| crystal | symmetry | system | theory | remark | DOS near E$_F$ (about ±0.4 eV) [states/eV per atom] |
|---|---|---|---|---|---|
| CuZnS2 | P3m1 | P substituting for S (next to 1 Cu and 3 Zn), under +2% of biaxial strain in the (0001) plane, 5.56% P | RPBE | - | 0.566 |
| CoFeSi$_4$ | C2/m | - | WC | - | 0.574 |
| Pd4TeSe7 | P3m1 | - | PBE | - | 0.399 |
| Be$_3$Cu | C2/m | Vac$_{\mathrm{Be}}^{0}$ (site 2 of 3), periodic cell with 24 atoms | LDA | - | 0.179 |
| CHfN$_2$Ti$_2$ | P3m1 | substitutional vanadium on the Ti site (next to 3 C and 3 N), V doping level: 25% | LDA | - | 0.393 |
| AlAsGaN | P222$_1$ | - | PBE | doubtful | 0.130 |
| Hf$_4$Si$_8$Ta$_3$Ti | Pmm2 | - | rVV10 | - | 0.524 |
| KAu4Sn2 | I4/mcm | Rb substituting for K, 1 in 4 | PBE | doubtful | 0.337 |
| CuPt-ordered InAs$_{0.5}$Sb$_{0.5}$ | - | - | r2SCAN | doubtful | 0.028 |
| Mo$_4$W$_3$ | R3m | - | TPSS | doubtful | 0.558 |
| InNTiZr | P$\bar{6}$m2 | Vac$_{\mathrm{In}}^{0}$ (next to 6 In and 6 Ti), periodic cell with 32 atoms | PBEsol | - | 0.569 |
| L12 HfRh$_3$ | - | - | PBE | - | 0.919 |